Simulation summary

Compound & Symmetry & Case & Method & Remark & Result \\
\hline
anatase TiO2 with 1 Sn for Ti in 8 formula units & - & (101) film at -2% biaxial strain, space group Cm, the ideal anatase cell's axes & r2SCAN+rVV10 & not checked against measurements; includes local shifts around the defects & average a-axis polar displacement of titanium atoms 0.014 Å; avg. Ti polar shift ∥ b 0.000 Å; site-averaged Ti polar displacement δ$_{c}$ 0.001 Å; P$_{ionic}$ from formal oxidation states 1.1 μC/cm² \\
bond scission in CH$_{2}$C* to give CH$_{2}$* and a carbon adatom on the Si-terminated IrSi(011) facet (axes ordered b < a < c) & - & - & rev-vdW-DF2 & not checked against measurements & surface reaction energy ΔE, each adsorbate in its own cell 1.13 eV \\
clean amorphous InGaZnO$_{4}$ surface & - & surface O atom (bonded to 3 Zn, and to Al of the adsorbate; 1.6 Å below the adsorbate-free surface's top heavy atom) beside intact adsorbed AlEt3, coverage 0.86 per nm² & r2SCAN ΔSCF on r2SCAN+rVV10 geometries & its lab check passed, but had no case like this; one small patch, and a learned potential made the glass; at best metastable, as a reacted form is lower & binding energy E$_{b}$ of the oxygen 1s level with respect to the vacuum level of the surface without adsorbates (calibrated to one measured line) 536.65 eV; XPS chemical shift of O 1s from the substrate component 0.62 eV; O 1s initial-state shift vs. the substrate line 0.44 eV; relaxation contribution to the O 1s chemical shift with respect to the substrate peak 0.18 eV \\
gas-phase dissociative ionization e⁻ + In(MeCp)Me2 → In(MeCp)Me⁺ + CH3 + 2 e⁻ & - & - & ωB97M-V//ωB97X-D3(BJ) & not checked against measurements & thermochemical onset at 0 K 8.22 eV \\
amorphous In-Ga-Zn-O (In:Ga:Zn = 1:1:4) & - & Ga atom (bonded to 4 O; 3.87 Å from the defect) at an O vacancy holding one H (charge +1; as H on metal; the missing O was bonded to 1 In and 2 Zn; nearest metals Zn at 1.8 Å, In at 2.0 Å, Zn at 3.0 Å, Zn at 3.1 Å and Ga at 3.1 Å) & LAK on r2SCAN geometries & such values missed their lab check; a learned potential made the glass & ⁷¹Ga quadrupolar coupling constant C_Q -14.2 MHz \\
O_Si in TiSi$_{2}$(111) (C54 phase, Si termination, depth 4.4 Å) & - & axes a < b < c, O relaxes off the site & BEEF-vdW on rescaled rev-vdW-DF2 geometries & the same calculation in rev-vdW-DF2 missed its lab check on pure metals; the clean surface is partly reconstructed & substitutional formation energy E$_{f}$ (μ_O from gaseous H$_{2}$O minus H$_{2}$, μ_Si from bulk solid Si) 1.87 eV \\
amorphous HfO$_{2}$ surface bearing 6.7 OH groups per nm² & - & reaction O-H* + AlMe2(OiPr) → O-AlMe2* + iPrOH (AlMe2(OiPr) = isopropoxodimethylaluminium), 1.19 nm² cell & HSE06-D3(BJ)//r2SCAN+rVV10 & r2SCAN+rVV10 missed its lab check on barriers; one patch of a glass that a learned potential made & TS energy relative to separated reactants -2.36 eV \\
CoSi$_{2}$ & Fm$\bar{3}$m, cubic & Co-site Zn & RPBE + defect scattering theory & not checked against measurements & Δρ$_{0}$/c in the dilute limit 2.83 μΩ cm per at.% \\
loss of Cl⁻ from CH$_{3}$CCl$_{3}$ on gas-phase electron attachment to leave neutral CH$_{3}$CCl$_{2}$ & - & parent molecule: 1,1,1-trichloroethane & CCSD(T)//ωB97X-D3(BJ) & not checked against measurements & thermochemical onset at 0 K -0.39 eV \\
*CH$_{3}$NHCHCH$_{2}$ → *CH$_{3}$NHCCH$_{2}$ + *H over Ru(0001) & - & - & optB88-vdW//rev-vdW-DF2 & not checked against measurements & surface reaction energy ΔE, each adsorbate in its own cell -0.28 eV \\
amorphous SiO$_{2}$ slab bearing 4.1 OH per square nanometer of surface & - & band of the symmetric Si-Cl stretch of Cl bonded to Si (mixed with the torsion of OH bonded to Si; skeletal bend at Si bonded to two Cl and two O; one mode per cell) at the reacting site after the step O-H* + O-SiCl3* → (O)2SiCl2* + HCl (earlier: SiCl4 binds at O-H and loses Cl as HCl), 1.5 nm² cell & rev-vdW-DF2 & not checked against measurements; one small patch, and a learned potential made the glass; the product may have lower forms; less sure, as it couples to atoms that were held & out-of-plane IR intensity per cell 47 km/mol \\
fluorite-type NiSi$_{2}$ & - & Ni-site W & r²SCAN & not checked against measurements & one third of the trace of the isotropic elastic dipole tensor, Tr(P)/3 (positive if the defect expands the lattice) 9.0 eV \\